Computed values

Calculations on La2PbHfO6 (P4/mmm) with TPSS (remark: doubtful) yield an electronic density of states near the Fermi level (within about 0.2 eV) of 0.678 states/eV per atom. Calculations on InAlO3 (Pm-3m) with PBE yield an electronic density of states near the Fermi level (within about 0.2 eV) of 0.261 states/eV per atom. Calculations on TiHf2NbC4 (C2/m) (-1.6% biaxial strain in the (100) plane) with PBEsol yield an electronic density of states near the Fermi level (within about 0.2 eV) of 0.227 states/eV per atom, a total energy per atom referenced to zero strain of 10.78 meV per atom and an average in-plane stress (tensile positive) of -9.757 GPa. With optB86b-vdW, we obtain for Li2OsFeN6 (R-3) (pressure: 16 GPa) an electronic density of states near the Fermi level (within about 0.2 eV) of 0.582 states/eV per atom and a maximum spin magnetic moment on a single atom of 0.000 μ_B.